amorphous InGaZnO4 (cooled at 270 K/ps), O atom (bonded to 1 In, 1 Ga and 1 Zn; 3.41 Å from the defect) at interstitial H (charge -1; as a hydroxyl; nearest metals Zn at 2.4 Å, Zn at 2.5 Å, Ga at 2.5 Å, Zn at 2.9 Å and Zn at 3.1 Å) | LAK on r2SCAN geometries (remark: such values missed their lab check; a learned potential made the glass; metals trap two of the electrons, and in HSE06 such forms are almost never as stable as charge +1) | ¹⁷O quadrupolar coupling constant C_Q 4.20 MHz